DFT results

| Crystal | System | Functional | Remark | Thermochemical threshold energy at 0 K [eV] |
|---|---|---|---|---|
| gas-phase ion-pair formation e⁻ + GeH2(SMe2) → GeH2⁻ + Me2S⁺ + e⁻ | - | ωB97M-V//ωB97X-D3(BJ) | not checked against measurements | 8.49 |
| gas-phase dissociative ionization e⁻ + TiCp(OMe)2 → Ti(OMe)2⁺ + Cp + 2 e⁻ | - | B2GP-PLYP-D3(BJ)//ωB97X-D3(BJ) | not checked against measurements | 10.42 |
| gas-phase dissociative ionization e⁻ + Ta(NtBu)(NH2)2 → Ta(NH2)2⁺ + NtBu + 2 e⁻ | - | PBE0-D3(BJ)//ωB97X-D3(BJ) | not checked against measurements; a ground state's spin is unsure | 12.22 |
| the gas-phase dissociative ionization e⁻ + SeI3 → SeI2⁺ + I + 2 e⁻ | - | PBE0-D3(BJ)//ωB97X-D3(BJ) | not checked against measurements | 8.95 |
| gas-phase ion-pair formation e⁻ + AlMe(NMe2) → AlMe⁺ + NMe2⁻ + e⁻ | - | r2SCAN-D4//ωB97X-D3(BJ) | not checked against measurements | 9.65 |
| gas-phase dissociative electron attachment e⁻ + ZrCl3(OtBu) → ZrCl2(OtBu) + Cl⁻ | - | ωB97M-V//ωB97X-D3(BJ) | not checked against measurements | 1.42 |
| the gas-phase dissociative ionization e⁻ + RuCp(SiH3)(CO)2 → RuCp(CO)2⁺ + SiH3 + 2 e⁻ | - | B2GP-PLYP-D3(BJ)//ωB97X-D3(BJ) | not checked against measurements | 10.24 |
| gas-phase dissociative electron attachment e⁻ + NiF(acac) → Ni(acac)⁻ + F | acac: acetylacetonato | PBE0-D3(BJ)//ωB97X-D3(BJ) | not checked against measurements | 4.23 |
| dissociative ionization of gas-phase MoCl$_5$(NH$_2$) by electron impact to give MoCl$_4$(NH$_2$)⁺ + Cl + 2e⁻ | - | B2GP-PLYP-D3(BJ)//ωB97X-D3(BJ) | not checked against measurements | 10.10 |
| the gas-phase dissociative electron attachment e⁻ + PHBr → PBr + H⁻ | - | CCSD(T)//ωB97X-D3(BJ) | not checked against measurements | 2.30 |
| gas-phase dissociative ionization e⁻ + iPrOH → CH3CHOH + CH3⁺ + 2 e⁻ | parent molecule: isopropanol | r2SCAN-D4//ωB97X-D3(BJ) | - | 13.42 |
| gas-phase dissociative ionization e⁻ + SiMe2(SiMe3) → SiMe2 + SiMe3⁺ + 2 e⁻ | - | CCSD(T)//ωB97X-D3(BJ) | not checked against measurements | 8.61 |
| polar dissociation of an isolated BF(NH$_2$)$_2$ molecule to B(NH$_2$)$_2$⁺ and F⁻ by electron impact | - | B2GP-PLYP-D3(BJ)//ωB97X-D3(BJ) | not checked against measurements | 9.59 |
| gas-phase negative ion formation via e⁻ + WCl$_2$Br$_3$ → WCl$_2$Br$_2$⁻ + Br | - | r2SCAN-D4//ωB97X-D3(BJ) | not checked against measurements | 0.22 |
| the gas-phase dissociative electron attachment e⁻ + [InI3]2 → InI3⁻ + InI3 | - | PBE0-D3(BJ)//ωB97X-D3(BJ) | not checked against measurements | -1.40 |
| gas-phase dissociative ionization e⁻ + Si(vinyl)F3 → Si(vinyl)F2⁺ + F + 2 e⁻ | - | CCSD(T)//ωB97X-D3(BJ) | not checked against measurements | 14.54 |
| the gas-phase dissociative electron attachment e⁻ + GaMe(OMe) → GaMe + OCH3⁻ | - | CCSD(T)//ωB97X-D3(BJ) | not checked against measurements | 0.80 |
| gas-phase dissociative electron attachment e⁻ + SiH3CH2SiH2Me → SiH3CH2SiHCH3 + H⁻ | parent molecule: 1,3-disilabutane | r2SCAN-D4//ωB97X-D3(BJ) | not checked against measurements | 3.06 |
| fragmentation of an isolated TaF$_5$(OH$_2$) molecule into TaF$_5$⁻ and H$_2$O upon electron attachment | - | r2SCAN-D4//ωB97X-D3(BJ) | not checked against measurements | -0.14 |
| gas-phase dipolar dissociation e⁻ + Ag(CO) → CO⁺ + Ag⁻ + e⁻ | - | r2SCAN-D4//ωB97X-D3(BJ) | not checked against measurements | 12.80 |
| electron-induced dipolar dissociation of gaseous NbCl$_4$(NCO) into NbCl$_4$⁺ and NCO⁻ | - | r2SCAN-D4//ωB97X-D3(BJ) | not checked against measurements | 7.55 |
| the gas-phase dissociative electron attachment e⁻ + InH2(NH2) → InH2 + NH2⁻ | - | ωB97M-V//ωB97X-D3(BJ) | not checked against measurements | 2.63 |
| electron-induced cleavage of a free CoF(OH) molecule into neutral CoF, the OH⁺ fragment ion and 2 outgoing electrons | - | B2GP-PLYP-D3(BJ)//ωB97X-D3(BJ) | not checked against measurements; an electronic state is unsure; a ground state's spin is unsure | 17.34 |
| gas-phase dissociative electron attachment e⁻ + IrMe3 → IrMe2 + CH3⁻ | - | B2GP-PLYP-D3(BJ)//ωB97X-D3(BJ) | not checked against measurements | 2.76 |
| gas-phase dissociative ionization e⁻ + AlMe3(SMe2) → AlMe2(SMe2) + CH3⁺ + 2 e⁻ | - | PBE0-D3(BJ)//ωB97X-D3(BJ) | not checked against measurements | 13.42 |
| gas-phase negative ion formation via e⁻ + GaHBr → GaH⁻ + Br | - | PBE0-D3(BJ)//ωB97X-D3(BJ) | not checked against measurements | 2.28 |
| gas-phase ion-pair formation e⁻ + GaCl2(NMe3) → GaCl(NMe3)⁺ + Cl⁻ + e⁻ | - | PBE0-D3(BJ)//ωB97X-D3(BJ) | not checked against measurements | 6.77 |
| the gas-phase dissociative electron attachment e⁻ + Ga(CH2Ph)Cl2 → GaCl2⁻ + CH2Ph | - | PBE0-D3(BJ)//ωB97X-D3(BJ) | not checked against measurements | -0.42 |
| polar dissociation of an isolated RhS$_2$ molecule to RhS⁺ and S⁻ by electron impact | - | CCSD(T)//ωB97X-D3(BJ) | not checked against measurements; some of this molecule's thresholds have a large triples correction; a ground state's spin is unsure; a species has a lower, rearranged form | 9.54 |
| gas-phase dissociative electron attachment e⁻ + tBuCOOH → (CH3)2CC(O)OH + CH3⁻ | parent molecule: pivalic acid | B2GP-PLYP-D3(BJ)//ωB97X-D3(BJ) | not checked against measurements | 3.28 |
| dissociative (e,2e) reaction of gas-phase MoH$_2$Cl$_3$ leading to atomic Cl and rearranged MoH$_2$Cl$_2$⁺ | - | ωB97M-V//ωB97X-D3(BJ) | not checked against measurements; a ground state's spin is unsure | 11.94 |
| ionizing collision of an electron with a free Se(SiH$_3$)Cl molecule producing Se(SiH$_3$) + Cl⁺ + 2e | - | PBE0-D3(BJ)//ωB97X-D3(BJ) | not checked against measurements | 15.54 |